{"compound": "β-Si3N4(0001) with 6.0 NH2 and 6.0 NH per nm²", "system": "reaction N-H* + HfCl4 → N-HfCl3* + HCl (first ligand exchange), 1.50 nm² cell", "method": "HSE06-D3(BJ)//r2SCAN+rVV10", "remark": "not checked against measurements", "reaction energy after desorption of the gaseous product, relative to the separated reactants [eV]": -0.41, "reaction energy ΔE, separated reactants → separated products, at the most favorable site found [eV]": -1.01, "reaction energy excluding product desorption (separated reactants to adsorbed products) [eV]": -0.86, "desorption energy of the gaseous product [eV]": 0.45}
{"compound": "layered hexagonal Al0.67Sc0.33N doped with 2.08 cat% La, held flat", "system": "fully relaxed Al31Sc16LaN48 supercell, one special quasi-random structure", "method": "LDA", "remark": "not checked against measurements", "energy relative to the wurtzite phase [meV per formula unit]": 58.2}
{"compound": "Ti_Si in CsCl-type RuSi(110) (Ru/Si termination, site depth 2.1 Å)", "method": "rev-vdW-DF2", "height of the titanium atom over the uppermost atoms of the pristine surface [Å]": -2.07, "shift of Ti from its lattice site [Å]": 0.03, "minimum Ti–Ru interatomic distance [Å]": 2.49, "minimum Ti–Si interatomic distance [Å]": 2.88, "AIM atomic charge q_Ti [e]": 1.33, "max. host atom displacement [Å]": 0.09}
{"compound": "α-AlF3(01-12), five-coordinated site", "system": "ligand transfer F* + SnCl4 → Cl* + SnFCl3, which hands Cl to a top Al atom (originally bonded to 5 F), periodic surface cell, 1.92 nm² in area", "method": "HSE06-D3(BJ)//r2SCAN+rVV10", "remark": "not checked against measurements; the ligand ends on another atom", "ΔE_r from isolated reactants to desorbed products [eV]": 0.68}
{"compound": "oxygen vacancy in amorphous indium–gallium oxide (In:Ga atomic ratio 2:1)", "system": "simulation cell of 180 atoms, sample ID 3, Fermi level at the conduction band bottom, energies vs. ½O2", "method": "r2SCAN", "remark": "a learned potential made the glass; not checked against measurements", "lowest defect formation energy over all sites, charge state +2 [eV]": 1.17, "lowest defect formation energy over all sites, charge state 0 [eV]": 2.15}
{"compound": "iron-doped HfO2 in the polar Pca2_1 phase, Fe on 18.8% of cation sites with compensating V_O on 4.69% of O sites", "system": "stress-free, one Hf26Fe6O61 SQS, monodomain, 1 = long axis, 3 = polarization direction with fluorite as the nonpolar reference", "method": "PBEsol", "remark": "not checked against measurements; the gap is narrow, which makes responses unsure", "piezoelectric coefficient e33 [C/m²]": -1.38, "piezoelectric coefficient e31 [C/m²]": -1.47, "piezoelectric coefficient e32 [C/m²]": -1.38, "piezoelectric coefficient e15 [C/m²]": -0.05, "piezoelectric coefficient e24 [C/m²]": 0.58}
{"compound": "Re on Hf's site in free-standing monolayer 1T-HfS2", "method": "HSE06", "remark": "a hybrid suits the metal reservoir poorly; a lower bound, as the guest's own compounds aren't counted; not checked against measurements", "uncharged-defect formation energy (Hf-rich, μ_Re from bulk hcp Re) [eV]": 4.63, "uncharged-defect formation energy (S-rich, μ_Re from bulk hcp Re) [eV]": -0.68}
{"compound": "an O vacancy near the interface of monoclinic HfO2(001) on amorphous SiO2", "system": "1.5 Å into the monoclinic HfO2 from interface 1", "method": "HISS", "remark": "one site in one model; the same calculation in HSE06 missed its lab check", "defect level (+2/+1) measured from the valence band edge of monoclinic HfO2 [eV]": 3.93, "defect level (+1/0) measured from the valence band edge of monoclinic HfO2 [eV]": 4.61, "defect level (0/-1) measured from the valence band edge of monoclinic HfO2 [eV]": 6.09}
{"compound": "rutile-type TiO2 with 2 Hf substituted for Ti per 8 formula units", "system": "single SQS, zero stress, space group P1, ideal rutile axes with a ≤ b", "method": "PBEsol on r2SCAN+rVV10 geometries", "remark": "this method missed its lab check", "high-frequency dielectric constant along a": 6.41, "b-axis optical permittivity": 6.41, "ε_∞ along c": 7.55}
{"compound": "gas-phase reaction Ru(EtCp)(dmpd) → Ru(EtCp) + dmpd", "system": "dmpd: 2,4-dimethylpentadienyl", "method": "a collision-limit estimate on ωB97M(2)//PBE0-D3(BJ)", "remark": "not checked against measurements; far from the other functionals", "upper-limit estimate of log10(k_∞ / s⁻¹) at T = 200 °C": -40.0, "upper-limit estimate of log10(k_∞ / s⁻¹) at T = 300 °C": -29.2, "upper-limit estimate of log10(k_∞ / s⁻¹) at T = 400 °C": -21.7}
{"compound": "amorphous SiO2", "system": "one CO2 molecule, at one cell's bottleneck, in a ring of 9 Si and 9 O atoms, centred 2.2 Å from the nearest atom of the undisturbed glass, closest contact C to O 2.49 Å", "method": "transition-state theory on r2SCAN+rVV10", "remark": "not checked against measurements; a learned potential made the glass; uncertain by an order of magnitude or more; a real film may be far more permeable", "decadic logarithm of the gas permeability coefficient in mol·m⁻¹·s⁻¹·Pa⁻¹ for that cell at infinite dilution and 200 °C": -21.4, "decadic logarithm of the gas permeability coefficient in mol·m⁻¹·s⁻¹·Pa⁻¹ for that cell at infinite dilution and 400 °C": -19.7, "decadic logarithm of the gas permeability coefficient in mol·m⁻¹·s⁻¹·Pa⁻¹ for that cell at infinite dilution and 900 °C": -17.8}
{"compound": "tetragonal WSi2", "system": "grain-boundary-free, perfectly rough surfaces (p = 0), orientationally averaged", "method": "PBEsol + a Boltzmann size-effect model", "remark": "not checked against measurements; its bulk resistivity comes from a calculation that missed its lab check", "film resistivity ρ at t = 5 nm, T = 295 K [μΩ cm]": 53.2, "film resistivity ρ at t = 10 nm, T = 295 K [μΩ cm]": 34.0, "film resistivity ρ at t = 20 nm, T = 295 K [μΩ cm]": 23.2, "film resistivity ρ at t = 50 nm, T = 295 K [μΩ cm]": 16.0}
{"compound": "RhCl3 + HCl → RhHCl4 (gas phase, oxidative addition)", "method": "ωB97M-V//ωB97X-D3(BJ)", "remark": "this method missed its lab check on transition metals' reaction enthalpies; a ground state's spin is unsure; a species has a lower, rearranged form", "enthalpy of reaction at 298 K [kJ mol⁻¹]": 85.3, "reaction Gibbs energy Δ_rG at 100 °C and 1 bar [kJ mol⁻¹]": 134.4, "reaction Gibbs energy Δ_rG at 200 °C and 1 bar [kJ mol⁻¹]": 147.3, "reaction Gibbs energy Δ_rG at 300 °C and 1 bar [kJ mol⁻¹]": 160.1, "reaction Gibbs energy Δ_rG at 400 °C and 1 bar [kJ mol⁻¹]": 172.6}
{"compound": "uptake of Cl⁻ and H⁺ by [Pt(OH)6]²⁻ in water to form [PtCl(OH)5]²⁻ with loss of H2O", "method": "ωB97M-V/C-PCM//B3LYP-D4 with no outer waters and a literature proton hydration energy", "remark": "not checked against measurements, and ωB97M-V/SMD's mean absolute error on binding constants is 8.1 log units", "log_10 K (25 °C)": 13.1}
{"compound": "Cu_Si in δ-Ni2Si(100) (Ni termination, depth 0.6 Å)", "system": "indices refer to a cell with b < a < c", "method": "RPBE on rescaled rev-vdW-DF2 geometries", "remark": "the same calculation in rev-vdW-DF2 missed its lab check on pure metals", "segregation energy E_seg with respect to the same type of site at a depth of 3.5 Å (negative if this site is favoured) [eV]": 0.28}
{"compound": "gaseous SiMeCl2⁺", "system": "singlet, cation of: dichloro(methyl)silicon", "method": "ωB97X-D3(BJ)", "Si Hirshfeld charge [e]": 0.65, "charge on the methyl ligand from Hirshfeld population analysis [e]": 0.15, "Hirshfeld atomic charge of each Cl [e]": 0.10}